Simulation summary

MgSnP2 (I-42d, tetragonal) by the study of doping limits (r2SCAN, against HSE06's band edges) => n-type Fermi-level limit below EC 0.18 eV, E_pin(p-type) − E_VBM 0.65 eV
indium(III) sulfide (I4_1/amd, tetragonal) by the study of doping limits (r2SCAN, against HSE06's band edges) => n-type Fermi-level limit below EC -0.49 eV, E_pin(p-type) − E_VBM 1.02 eV
Y4N2Te2S (C2/m, monoclinic) by the study of doping limits (r2SCAN+rVV10, against HSE06's band edges) => n-type Fermi-level limit below EC -1.07 eV, E_pin(p-type) − E_VBM 0.58 eV, lower of the n-type and p-type doping limits -1.07 eV
CdIn2GeN4 (I-42m, tetragonal) by the study of doping limits (r2SCAN, against HSE06's band edges) => n-type Fermi-level limit below EC -1.82 eV, E_pin(p-type) − E_VBM 2.04 eV
LuAl3C3 (P6_3/mmc, hexagonal) by the study of doping limits (r2SCAN+rVV10, against HSE06's band edges) => n-type Fermi-level limit below EC -1.09 eV, E_pin(p-type) − E_VBM -0.26 eV, larger of the doping-limit offsets EC − E_lim(n) and E_lim(p) − EV -0.26 eV
Lu2TiO5 (Cmcm, orthorhombic) by the study of doping limits (r2SCAN, against HSE06's band edges) => n-type Fermi-level limit below EC 0.54 eV
Hg5In2S8 (I-4m2) by the study of doping limits (r2SCAN, against HSE06's band edges) => n-type Fermi-level limit below EC -0.41 eV, E_pin(p-type) − E_VBM 1.05 eV
CuCdAlTe3 (Cm, monoclinic) by the study of doping limits (r2SCAN, against HSE06's band edges) => n-type Fermi-level limit below EC 0.688 eV, E_pin(p-type) − E_VBM -0.06 eV
LaCuTeS (P2_1/c, monoclinic) by the study of doping limits (r2SCAN+rVV10, against HSE06's band edges) => n-type Fermi-level limit below EC 0.29 eV, E_pin(p-type) − E_VBM -0.49 eV
Ba3In2O6 (I4/mmm, tetragonal) by the study of doping limits (r2SCAN, against HSE06's band edges) => n-type Fermi-level limit below EC -0.29 eV, E_pin(p-type) − E_VBM 0.50 eV, lower of the n-type and p-type doping limits -0.29 eV
RaCaO2 (Pnma, orthorhombic) by the study of doping limits (r2SCAN, against HSE06's band edges) => n-type Fermi-level limit below EC -0.08 eV, E_pin(p-type) − E_VBM 0.33 eV
palladium thiophosphate (P-3m1, trigonal) by the study of doping limits (r2SCAN+rVV10, against HSE06's band edges) => n-type Fermi-level limit below EC 0.20 eV
InAlO3 (P6_3/mmc, hexagonal) by the study of doping limits (r2SCAN, against HSE06's band edges) => n-type Fermi-level limit below EC -0.65 eV, E_pin(p-type) − E_VBM 0.76 eV, lower of the n-type and p-type doping limits -0.65 eV
Sn2SeS (Pmc21) by the study of doping limits (r2SCAN+rVV10, against HSE06's band edges) => n-type Fermi-level limit below EC 0.02 eV, E_pin(p-type) − E_VBM -0.56 eV
Tl2SrO4 (Pnma) by the study of doping limits (r2SCAN, against HSE06's band edges) => n-type Fermi-level limit below EC -1.09 eV, E_pin(p-type) − E_VBM 1.06 eV
Tl4SnTe3 (I4/mcm, tetragonal) by the study of doping limits (r2SCAN+rVV10, against HSE06's band edges) => n-type Fermi-level limit below EC 0.42 eV
chalcopyrite copper aluminum sulfide by the study of doping limits (r2SCAN, against HSE06's band edges) => n-type Fermi-level limit below EC 1.47 eV, E_pin(p-type) − E_VBM -0.28 eV
KGaSb4 (Pnma, orthorhombic) by the study of doping limits (r2SCAN+rVV10, against HSE06's band edges) => n-type Fermi-level limit below EC -0.50 eV, E_pin(p-type) − E_VBM -0.32 eV, lower of the n-type and p-type doping limits -0.50 eV
Cd3ZnS4 (P-43m, cubic) by the study of doping limits (r2SCAN+rVV10, against HSE06's band edges) => n-type Fermi-level limit below EC -0.62 eV, E_pin(p-type) − E_VBM -0.01 eV
CdAsP (I2_12_12_1, orthorhombic) by the study of doping limits (r2SCAN, against HSE06's band edges) => n-type Fermi-level limit below EC -0.38 eV, E_pin(p-type) − E_VBM 0.01 eV, lower of the n-type and p-type doping limits -0.38 eV
Rb3I2Br (Immm, orthorhombic) by the study of doping limits (r2SCAN+rVV10, against HSE06's band edges) => n-type Fermi-level limit below EC -0.51 eV, E_pin(p-type) − E_VBM 0.08 eV
Li5TaO5 (C2/m, monoclinic) by the study of doping limits (r2SCAN, against HSE06's band edges) => n-type Fermi-level limit below EC 0.31 eV
BaCu2Te2 (Pnma, orthorhombic) by the study of doping limits (r2SCAN, against HSE06's band edges) => n-type Fermi-level limit below EC 1.096 eV, E_pin(p-type) − E_VBM -0.56 eV
ZnBe3Te4 (P-43m, cubic) by the study of doping limits (r2SCAN, against HSE06's band edges) => n-type Fermi-level limit below EC 0.81 eV, E_pin(p-type) − E_VBM -0.78 eV
Cu2MgGeTe4 (I-42m) by the study of doping limits (r2SCAN, against HSE06's band edges) => n-type Fermi-level limit below EC 0.42 eV
MgZnTeSe (R3m, rhombohedral) by the study of doping limits (r2SCAN+rVV10, against HSE06's band edges) => n-type Fermi-level limit below EC 0.274 eV, E_pin(p-type) − E_VBM -0.37 eV
BaCaPrBiO6 (P-1, triclinic) by the study of doping limits (r2SCAN, against HSE06's band edges) => n-type Fermi-level limit below EC 1.45 eV
ScSbTe3 (Pnma, orthorhombic) by the study of doping limits (r2SCAN+rVV10, against HSE06's band edges) => n-type Fermi-level limit below EC 0.24 eV, E_pin(p-type) − E_VBM -0.21 eV, lower of the n-type and p-type doping limits -0.21 eV
Ca2Ti3O8 (C2/m, monoclinic) by the study of doping limits (r2SCAN, against HSE06's band edges) => n-type Fermi-level limit below EC -0.33 eV, E_pin(p-type) − E_VBM 1.75 eV
inverse spinel zinc orthostannate (Imma, orthorhombic) by the study of doping limits (r2SCAN, against HSE06's band edges) => n-type Fermi-level limit below EC -0.626 eV, E_pin(p-type) − E_VBM 1.30 eV
Cs2ZrCl6 (Fm-3m) by the study of doping limits (r2SCAN+rVV10, against HSE06's band edges) => n-type Fermi-level limit below EC -0.752 eV
Na2ZnO2 (P2_1/c, monoclinic) by the study of doping limits (r2SCAN, against HSE06's band edges) => n-type Fermi-level limit below EC -0.33 eV, E_pin(p-type) − E_VBM 0.54 eV